DFT results

With PET-OMAD-S (machine-learned potential), we obtain for HgZn4Te5 in R3m (remark: without LO-TO splitting) a maximum zone-center phonon frequency (no LO-TO splitting) of 196 cm⁻¹. Calculations on GaNiPdTi in F4̄3m with SevenNet-0 (machine-learned potential) yield a cell volume per atom of 14.1 Å³ per atom. Calculations on neutral As on the Mn site (site 1 of 2) in MnLiAsO₅ in P1̄ (supercell size: 32 atoms) with PBEsol yield a calculated maximum bandgap in the neighbourhood of the Fermi energy of 0.846 eV and a calculated energy gap between occupied and unoccupied states of 0.000 eV. Calculations on a neutral O vacancy in manganese sesquioxide in Ia3̄ (supercell size: 40 atoms) with r2SCAN yield a net magnetic moment of the simulation cell (spin only) of 64 μB and a maximum spin magnetic moment on a single atom of 3.750 μB. With rev-vdW-DF2, we obtain for the (1 0 0) surface plane of PtLaGe₃ in P2/m (film thickness 17.0 Å) a near-Fermi-level density of states (DOS, window half-width ≈ 0.2 eV) of 0.395 states/eV per atom. With DD-PBE0, we obtain for Cd₅MgTe₆ in P4̄m2 a calculated maximum bandgap in the neighbourhood of the Fermi energy of 1.650 eV and a calculated energy gap between occupied and unoccupied states of 1.650 eV. Calculations on the (1 0 0) surface plane of AgPdCaSi₂ in I4̄m2 (film thickness 6.3 Å) with PBEsol (remark: doubtful) yield a near-Fermi-level density of states (DOS, window half-width ≈ 0.2 eV) of 0.678 states/eV per atom. Calculations on the (010) surface of Mg6SSe5 in C2/m (11.5 Å film) with SCAN (remark: doubtful: it includes the strain energy of another functional's geometry) yield a γ_surf of 0.78 J/m^2. Calculations on AlAg₂ in P4/nmm with r2SCAN (remark: doubtful) yield a near-Fermi-level density of states (DOS, window half-width ≈ 0.4 eV) of 0.350 states/eV per atom. Calculations on Bi substituting for Sn in Si2GeSn in Imm2 (1 in 8) with HSE06 yield a near-Fermi-level density of states (DOS, window half-width ≈ 0.4 eV) of 0.151 states/eV per atom. With PBEsol, we obtain for a (11-20) film of ScPdSi (about 11 Å thick (on the ordered crystal's own axes), with Ag for the outermost Pd) a work function φ of 4.39 eV. With r2SCAN+D3(BJ)-ATM, we obtain for the (1 1 0) surface plane of AgAuScY in F4̄3m (film thickness 9.8 Å) a near-Fermi-level density of states (DOS, window half-width ≈ 0.2 eV) of 0.896 states/eV per atom. Calculations on Pb on the In site (4-fold site) in indium dibromide in Pnna (1 out of 16) with r2SCAN yield an avg. dopant–NN distance (4 neighbors) of 2.923 Å and an atomic volume change ΔΩ/Ω_0 of -0.433 %. With PBEsol, we obtain for Hf on the Nb site (8-fold site) in Fe₇Nb₆ in R3̄m (4.17% Hf-doped) a near-Fermi-level density of states (DOS, window half-width ≈ 0.4 eV) of 1.192 states/eV per atom, a spin polarization around the Fermi energy of -6.63 %, a net magnetic moment of the simulation cell (spin only) of 28.34 μB and a maximum spin magnetic moment on a single atom of 1.312 μB. With SevenNet-l3i5 (machine-learned potential), we obtain for a neutral Ca vacancy in Ca₂K₂PAs in P4mm (relative to the pure elements, supercell of 24 atoms) a defect formation energy of 2.77 eV. Calculations on an atomically thin sheet of alpha-stannous oxide in P4/nmm (1L) with LDA yield an E_vac − E_CBM of 2.78 eV. Experiment gives SnO (P4/nmm) an electron affinity of 3.8 eV (printed film about 4 nm thick, UPS). Calculations on a sheet of MnGeCl4 in C2/m (2 layers) with rVV10 yield an ionization potential (IP) of 6.51 eV. With r2SCAN, we obtain for the (1 0 0) surface plane of W₂VGeSi₅ in Fmm2 (film thickness 9.0 Å) a near-Fermi-level density of states (DOS, window half-width ≈ 0.2 eV) of 0.656 states/eV per atom. Calculations on neutral Cu on the Ir site (site 2 of 2) in Al₂CuCoIr₂Ti₂ in P4̄m2 (supercell size: 32 atoms) with PBEsol yield a near-Fermi-level density of states (DOS, window half-width ≈ 0.4 eV) of 0.555 states/eV per atom, a spin polarization around the Fermi energy of 13.45 %, a net magnetic moment of the simulation cell (spin only) of 4.05 μB and a maximum spin magnetic moment on a single atom of 1.053 μB. With MACE-MPA-0 (machine-learned potential), we obtain for InKGe₂O₆ in C2/c a formation energy per atom of -1.87 eV per atom. With WC, we obtain for a neutral In vacancy in InMn2GaO6 in R3 (40-atom cell, from the pure elements) (remark: doubtful: it includes the strain energy of another functional's geometry) a defect formation energy of 2.39 eV. With PBEsol, we obtain for the (1 1 0) surface plane of GaCoRuTa in F4̄3m (film thickness 6.4 Å) a near-Fermi-level density of states (DOS, window half-width ≈ 0.2 eV) of 0.611 states/eV per atom and a maximum spin magnetic moment on a single atom of 0.000 μB. Calculations on the (1 0 0) surface plane of InPd in C2/m (film thickness 12.2 Å) with PBEsol yield a γ_surf of 1.53 J/m^2. Calculations on the (10-10) surface of IrPd2Te6 in P-31m (6.2 Å film) with HSE06 yield a near-Fermi-level density of states (DOS, window half-width ≈ 0.2 eV) of 0.555 states/eV per atom.